Calculated properties

* otherwise H-covered Ge(110), reaction AsCl3(g) → AsCl2* + Cl* (dissociative adsorption) at two bonded surface atoms (bare Ge and bare Ge), 1.36 nm² cell: RPBE//r²SCAN+rVV10 (remark: r2SCAN+rVV10 missed its lab check on barriers) energy barrier measured from the adsorbed state 0.09 eV, ΔETS with reactants at infinite separation as reference 0.31 eV, ΔE‡_rev 1.19 eV, ΔE‡_overall, largest rise from any state to a subsequent one 0.31 eV
* BuOH adsorbed on bare α-MoO3(010), adsorbed as the whole molecule, 0.77 per square nanometre: r²SCAN+rVV10 net Bader charge of the adsorbate 0.04 e, change in vacuum level on adsorption -0.43 eV
* ZnO (space group P63mc) doped with 2.6×10²¹ cm⁻³ Ge (6.25% of the Zn sublattice), neutral dopants arranged periodically, fixed undoped r2SCAN cell, without spin-orbit interaction: r2SCAN (remark: not checked against measurements; the conduction band edge is ill-defined) ΔE of the lowest split CBM level (doped minus undoped) -0.954 eV, unfolded spectral weight of the lowest component of the split conduction band minimum 52 %, energy shift on doping of the second-lowest component of the split conduction band minimum 1.080 eV, spectral weight of the second-lowest level of the split conduction band edge 39 %
* a shorted capacitor of tetragonal (P4mm) KNbO3 (001) between SrO-ended SrIrO3(001) electrodes, 17 cation planes thick, ending in NbO2, cubic perovskite SrIrO3 strained to fit the film, abrupt single-domain model: spin-polarized r²SCAN+rVV10 on geometries relaxed without spin (remark: the same calculation in r2SCAN+rVV10 missed its lab check; sensitive to the k-mesh; carriers spilled into the film in r2SCAN+rVV10, so barriers and fields reflect a pinned band edge, not the interface; includes any change in the interface's bonding) Φn(P away from electrode) − Φn(P toward electrode) 0.58 eV
* surface dissociation of adsorbed I2 to 2 adsorbed I atoms on the silicon-terminated (10-12) facet of NbSi2: RPBE//rev-vdW-DF2 (remark: the saddle is mainly another motion than the bond's breaking) barrier height from the adsorbed reactant to the transition state 0.14 eV, apparent activation barrier, referenced to the gas-phase reactant -0.15 eV
* fluorinated wurtzite ZnO(10-10), with 11.9 F per nm², Cl atom (in Cl3Hf; bonded to Hf, and to Zn of the surface) of reacted HfCl4 (split into Cl3Hf (on F, O and Zn) and Cl (on Zn)), surface concentration Γ = 0.75 nm⁻²: r²SCAN ΔSCF on r²SCAN+rVV10 geometries (remark: not checked against measurements; the surface is metastable, as it has a lower form; other products may be lower) ΔBE(Cl 2p3/2) vs. Cl bonded to Hf in HfCl4(g) -0.26 eV, Cl 2p3/2 BE shift, initial-state part (reference: Cl bonded to Hf in gas-phase HfCl4) 0.96 eV, electronic relaxation part of the chlorine 2p3/2 XPS shift, referenced to Cl attached to Hf in HfCl4 vapour -1.22 eV
* an isolated pair of neutral P and Te atoms, lowest electronic state found, relative to the separate atoms: scalar-relativistic CCSD(T) (remark: not checked against measurements) interaction energy at a separation of 1.6 Å 9.411 eV, interaction energy at a separation of 1.8 Å 1.305 eV, interaction energy at a separation of 2 Å -1.932 eV, interaction energy at a separation of 2.2 Å -2.861 eV
* zinc-blende GaP [F-43m], interstitial N: r²SCAN with HSE06 band edges (remark: a lower state may be missing) max. stable charge state q 1 e, lowest value of q among the stable charge states -1 e
* H-covered Si0.5Ge0.5(001)-2×1, coherently strained to Si (−2.0% in-plane strain), reaction BH3(g) + H* → BH2* + H2(g) (exchange with a surface group; the two bonds swap partners) at a surface Si atom, 2.36 nm² supercell: transition-state theory on RPBE//r²SCAN+rVV10 (remark: not checked against measurements; one random arrangement of the alloy; other bonds change too) log10 of the number of barrier crossings per second per free site from the gas at 1 Torr, 400 °C 3.5, log10 of the number of barrier crossings per second per free site from the gas at 1 Torr, 600 °C 4.0, log10 of the number of barrier crossings per second per free site from the gas at 1 Torr, 800 °C 4.3, log10 of the number of barrier crossings per second per free site from the gas at 1 Torr, 1000 °C 4.5
* vacancy-compensated Y-doped Pca2₁ Hf0.5Zr0.5O2, Y on 6.25% of cation sites and vacancies on 1.56% of O sites, (001)-oriented film at +3% biaxial strain, single Hf15Zr15Y2O63 special quasirandom structure: r²SCAN+rVV10 effective coordination number of O 3.2, average first-shell bond length of O 2.153 Å
* hexagonal wurtzite AlN with a cation-site Mg fraction of 4.17% and an anion-site O fraction of 4.17%, stress-free, single Al46Mg2N46O2 special quasirandom structure, collective polarization reversal through the hexagonal-BN-like intermediate: LDA (remark: the same calculation in r2SCAN+rVV10 missed its lab check; real films switch at far lower fields) ideal coercive field from the steepest point of the switching energy profile, forward 25.6 MV/cm, Ec,int from the path's maximum slope, backward direction 25.6 MV/cm
* isolated neutral La–La diatomic system, lowest state found, E(AB) − E(A) − E(B): scalar-relativistic Hartree-Fock (remark: not checked against measurements) interaction energy at a separation of 0.8 Å 804.6 eV, interaction energy at a separation of 0.9 Å 518.2 eV, interaction energy at a separation of 1 Å 349.1 eV, interaction energy at a separation of 1.1 Å 244.5 eV, interaction energy at a separation of 1.2 Å 174.6 eV, interaction energy at a separation of 1.3 Å 125.7 eV
* gas-phase reaction ZnMe(NHEt) → ZnHMe + HN=CHMe: PBE0-D3(BJ) magnitude of the imaginary frequency at the transition state 642 cm^-1, transition-state C-H bond length (bond being broken) 1.680 Å, transition-state Zn-N bond length (bond being broken) 2.049 Å, interatomic distance between zinc and hydrogen in the transition state, for the bond that forms 1.673 Å
* amorphous multicomponent oxide with In, Ga and Zn cations in a mole ratio of 3:1:2, O atom (bonded to 2 Ga and 2 Zn at 1.89 to 2.01 Å), defect-free quenched configuration #1: r2SCAN (remark: such values missed their lab check; a learned potential made the glass) ¹⁷O quadrupole coupling constant (C_Q) 2.31 MHz, asymmetry parameter η of the electric field gradient tensor 0.61
* the reaction chain-C6* → CCCCC* + C* on Ru(0001), chain-C6: a chain of bare carbon atoms: RPBE//rev-vdW-DF2 barrier height from the adsorbed reactant to the transition state 1.08 eV
* W_Ir in IrSi(011) (Si-terminated, site depth 0.6 Å), lattice constants ordered b < a < c: rev-vdW-DF2 (remark: this method missed its lab check on pure metals) ΔE_sub (W from W(s), Ir to Ir(s)) 2.05 eV, solute segregation energy (zero at the corresponding site 3.5 Å deep, negative where this site is more stable) 0.41 eV